DFT results

WMn2Ni9 (space group P4/mmm)
functional: r²SCAN
shear modulus G: 106 GPa
E: 272 GPa
negative ratio of transverse to axial strain: 0.28
ρ_calc: 10 g/cc
K: 208 GPa
universal elastic anisotropy (A_U): 0.78

Sc2ZrZn3 (space group P-3m1)
functional: r²SCAN
DOS(E_F): 0.65 per eV per atom

SrNiF5 (space group P21/c)
functional: r2SCAN+U
band gap pressure coefficient: 19.4 meV/GPa
computed dE_g/d ln V: -0.84 eV
computed a_V (lowest direct gap): -0.96 eV
d ln M/d ln V: 0.23
K: 43.4 GPa

Cs3Pb2MgF9 (space group P-3m1)
functional: r²SCAN
electron mass m* in the basal (ab) plane: 0.89 m_e
m_e* along c: 0.57 m_e

Ti2Ta3Nb (space group P21/m)
functional: r²SCAN
PDOS(E_F) of titanium 3d orbitals per eV per atom of Ti: 1.36
PDOS(E_F) of tantalum 5d orbitals per eV per atom of Ta: 1.09
PDOS(E_F) of niobium 4d orbitals per eV per atom of Nb: 1.07

Sr3Pd4Ge4 (space group I-43m)
functional: r²SCAN
main component V_zz of the EFG tensor at Sr: -12.1 ×10²¹ V/m²
electric field gradient asymmetry η at the strontium nucleus: 0.00
Sr quadrupolar coupling constant C_Q (absolute value): 89.2 MHz
max. NQR freq. (Sr): 14.9 MHz
main component V_zz of the EFG tensor at Pd: 1.15 ×10²¹ V/m²
electric field gradient asymmetry η at the palladium nucleus: 0.00

NiCu2 (space group C2/m)
functional: r²SCAN
main component V_zz of the EFG tensor at Ni: -3.20 ×10²¹ V/m²
electric field gradient asymmetry η at the nickel nucleus: 0.11
Ni quadrupolar coupling constant C_Q (absolute value): 12.5 MHz
max. NQR freq. (Ni): 6.28 MHz

Hg2CdS3 (space group Cmc21)
functional: r2SCAN + spin-orbit coupling
spin splitting ΔE_VB: 0.00 meV
valence-band spin-splitting constant: 0.14 eV Å
magnitude of the conduction-band spin splitting: 0.00 meV
conduction-band spin-splitting constant α: 0.07 eV Å

SnVSbO6 (space group P42nm)
functional: HSE
computed direct gap E_g^dir: 2.50 eV
computed SOC-corrected band gap: 2.50 eV

Y5Ir4Si10 (space group P4/mbm)
functional: r²SCAN
average volume per atom: 18 Å3/atom

MnIn2AlS6 (space group C2/c)
functional: r2SCAN shifted to the HSE06 gap
refractive index at 589 nm at 45° to the c axis: 2.72
real part of the refractive index at 589 nm with the electric field 19° off the b axis: 3.12
real part of the refractive index at 589 nm with the electric field 42° off the a axis: 3.24

Sc6RhBi2 (space group P-62m)
functional: r²SCAN
average volume per atom: 23 Å3/atom